DFT results

We ran r2SCAN on ScAl(BO3)2 (space group R-3, #148) and found that its calculated band gap is 4.97 eV.

We ran r2SCAN on perovskite LaPdO3 and found that its bulk modulus is 174 GPa.

We ran r2SCAN on Fe6Ge2B (space group P-62m) and found that its magnetic moment is 1.52 μB per atom.

When wurtzite InP (space group P63mc) is calculated with the study of doping limits (r2SCAN+rVV10, against HSE06's band edges), the n-type doping limit below the conduction-band bottom is -0.77 eV and the p-type doping limit above the valence-band top is -0.57 eV.

When Li2Au4In3 (001) (space group C2/m, #12) (slab: large) is calculated with r2SCAN, the adsorption energy of Cl by r2SCAN is -1.23 eV.

When Ag8Hg4Sn3MoSe16 (space group Cm, #8) is calculated with r2SCAN+rVV10, the density is 6.43 g/cm³, the energy above competing phases is 73 meV/atom and the cohesive energy is 2.98 eV/atom.

When Y6MoO12 (space group R-3, #148) is calculated with HSE06, the calculated least direct gap is 3.69 eV.

We ran r2SCAN on calcium ferrite-type strontium scandate and found that its bulk modulus is 155 GPa.

As measured, PbO (red, P4/nmm) has a formation enthalpy of -218.9 kJ/mol (298 K). We ran r2SCAN+rVV10 on lead(II) oxide (space group Pmn2_1, #31) and found that its formation energy is -1.24 eV per atom.

We ran r2SCAN+rVV10 on a neutral vacant silver site (Va_Ag) in Ag2CdGeSe4 (space group I-4, #82) (at the Ag-rich extreme) and found that its formation energy is 0.53 eV.

When Au7Sb (210) (space group Fm-3m, #225) is calculated with r2SCAN, the surface energy is 0.59 J/m².

We ran HSE06 on weberite-type Y3TaO7 (space group C222_1, #20) (remark: without LO-TO splitting) and found that its highest zone-center phonon is 907 cm⁻¹.

We ran r2SCAN on calcium scandate (space group Cmcm, #63) (spin-paired calculation) and found that its formation energy is -3.68 eV per atom.

We ran G₀W₀@r2SCAN (with r2SCAN's spin-orbit coupling added) on CsGeTaS5 (space group P-1, #2) and found that its calculated least direct gap by G0W0 with spin-orbit coupling is 2.26 eV and its calculated excess of the least direct gap over the band gap by G0W0 with spin-orbit coupling is 0.00 eV.

We ran HSE06 on BaZn(CO3)2 (space group R3, #146) and found that its calculated band gap is 5.67 eV.

We ran r2SCAN+rVV10 on CaY2Te4 (space group C2/m, #12) and found that its magnetic moment is 0.00 μB per atom.

We ran r2SCAN on Zr4PtAl (space group I422, #97) and found that its calculated band gap is 0.00 eV.

We ran the study of a defect (r2SCAN+rVV10, against HSE06's band edges) on aluminum in an interstitial position (Al_i) in In8SbAs7 (space group F-43m, #216) and found that its defect's formation energy in mid-gap, under the growth that favours it is 1.61 eV and its interstitial's formation energy in mid-gap, from its element is 1.11 eV.

We ran r2SCAN+rVV10 on half-Heusler yttrium palladium bismuthide (100) and found that its work function is 3.57 eV.

When interstitial Na in K2NiF4-type Ca2SiO4 (space group I4/mmm) is calculated with r2SCAN, against HSE06's band edges, the defect's donor level, below the conduction-band bottom is 0.32 eV and the defect's deepest level, from the nearer band edge is 0.32 eV.

We ran r2SCAN+U on Ba16Sc7ZrMo8O48 (space group I4/mmm, #139) and found that its bulk modulus is 158 GPa.

We ran r2SCAN on CaLaN (space group P4/nmm, #129) (remark: the magnetic order is undecided) and found that its magnetic moment is 0.12 μB per atom.

We ran r2SCAN on Ag2MnSnTe4 (space group I-42m, #121) and found that its bulk modulus is 41 GPa.

When Hf2ZrAlN (130) (space group Cmcm, #63) is calculated with r2SCAN, the work function is 3.85 eV.